Calculated properties

formula; system; method; remark; C_Q (e²qQ/h) of ⁶⁷Zn [MHz]
InGaZnO4 with an amorphous structure; "Zn atom (bonded to 5 O; 3.94 Å from the defect) at an O vacancy holding one H (charge -1; as H on metal; the missing O was bonded to 3 In and 1 Ga; nearest metals In at 2.1 Å, In at 2.3 Å, Ga at 2.4 Å, In at 2.6 Å and Ga at 3.7 Å)"; LAK on r²SCAN geometries; "such values missed their lab check; a learned potential made the glass; metals trap two of the electrons, and in HSE06 such forms are almost never as stable as charge +1"; 21.2